DFT results

formula & symmetry & case & functional & remark & ΔE$_f$ [eV] \\
\hline
Cu$_{12}$Sr & C2/m & neutral copper-site vacancy (12-fold site), Cu-rich environment, 26 atoms per supercell & PET-OMAD-S (machine-learned potential) & - & 0.9 \\
In$_2$Cu$_3$ & P-3m1 & neutral copper-site vacancy (11-fold site), Cu-rich environment, 45 atoms per supercell & HSE06 & doubtful: it includes the strain energy of another functional's geometry & 0.4 \\
Pt2PdF9 & P321 & neutral Pt vacancy, 36-atom cell, from the pure elements & HSE06 & doubtful: it includes the strain energy of another functional's geometry & -0.1 \\
LiAgPb2Cl6 & R3 & neutral O interstitial, 40-atom cell, from the pure elements & HSE06 & doubtful: it includes the strain energy of another functional's geometry & 1.2 \\
Sn$_2$PbCs$_2$Te$_4$ & C2/m & neutral lead self-interstitial, supercell size: 27 atoms, reference: pure elements & r2SCAN & - & 1.3 \\
Ag2TeS & Pc & neutral Ag vacancy (next to 3 Ag, 1 S and 2 Te), 32-atom cell, from the pure elements & optB88-vdW & doubtful: it includes the strain energy of another functional's geometry & 0.4 \\
TaTi$_5$C$_5$ & P-1 & neutral carbon-site vacancy (site 3 of 3), supercell size: 33 atoms, reference: pure elements & PBEsol & doubtful: it relaxed to a cell whose proportions differ from the given one's by over 8% & 1.2 \\
Ir2Pt6GeSi7 & Pm & neutral Pt interstitial, 32-atom cell, from the pure elements & PBEsol & - & 2.0 \\
Sc4Pt2PdAg & R-3m & neutral Pt-on-Pd antisite, 32-atom cell, from the pure elements & PET-OMat-S (machine-learned potential) & - & -0.6 \\
Ge4Si11C & Cm & neutral Si vacancy (site 3 of 11), 32-atom cell, from the pure elements & HSE06 & doubtful: it includes the strain energy of another functional's geometry & 2.3 \\
Zn$_4$CuAu$_2$ & R-3m & neutral copper-on-zinc antisite (13-fold site), supercell size: 28 atoms, reference: pure elements & HSE06 & doubtful: it includes the strain energy of another functional's geometry & 0.3 \\
ordered In$_{0.75}$Ga$_{0.25}$P$_{0.75}$Sb$_{0.25}$ & Amm2 & neutral phosphorus-on-gallium antisite, supercell size: 32 atoms, reference: pure elements & r2SCAN+D3(BJ) & doubtful: it includes the strain energy of another functional's geometry & 2.4 \\
alpha-NbO$_2$ & - & neutral oxygen-site vacancy (site 3 of 4), O-rich environment, 48 atoms per supercell & r2SCAN & - & 6.2 \\
PdVS$_2$ & P-6m2 & neutral sulfur-on-palladium antisite, supercell size: 36 atoms, reference: pure elements & r2SCAN+rVV10 & - & 0.6 \\
Sr$_2$SiS$_4$ & Ama2 & neutral sulfur-site vacancy (3-fold site), supercell size: 28 atoms, reference: pure elements & LDA & doubtful: it includes the strain energy of another functional's geometry & 3.2 \\
Cr$_4$MnMgSe$_8$ & F-43m & neutral magnesium self-interstitial, supercell size: 28 atoms, reference: pure elements & MS1 & doubtful: it includes the strain energy of another functional's geometry & 1.0 \\
ordered Zr$_{0.75}$Ti$_{0.25}$S$_2$ & - & neutral zirconium-site vacancy in a sheet, supercell size: 36 atoms, reference: pure elements & MS0 & doubtful: it includes the strain energy of another functional's geometry & 6.6 \\
Al$_8$Pt & I4/mmm & neutral aluminum-site vacancy (next to 11 Al and 1 Pt), Al-rich environment, 27 atoms per supercell & HSE06 & doubtful: it includes the strain energy of another functional's geometry & 0.8 \\
La2Sc2Ge2N & I4/mmm & neutral La-on-Sc antisite, 35-atom cell, from the pure elements & PET-OMat-S (machine-learned potential) & - & 1.7 \\
CrNaSe$_2$ & P-3m1 & neutral sodium-site vacancy, supercell size: 36 atoms, reference: pure elements & LDA & doubtful: it includes the strain energy of another functional's geometry & 2.2 \\
Al$_2$In$_2$N$_3$P & Pm & neutral aluminum-site vacancy (next to 3 N and 1 P), supercell size: 32 atoms, reference: pure elements & vdW-DF & doubtful: it includes the strain energy of another functional's geometry & 2.4 \\
Sc$_2$Te & I4/mmm & neutral hydrogen at an interstitial site, Sc-rich environment, 30 atoms per supercell & PBEsol & - & -0.9 \\
AcScTeO6 & P312 & neutral O vacancy, 27-atom cell, from the pure elements & r2SCAN & - & 3.4 \\
ZnGa2SnN4 & Pmm2 & neutral N vacancy (next to 2 Ga and 2 Zn), 32-atom cell, from the pure elements & SevenNet-l3i5 (machine-learned potential) & - & 2.5 \\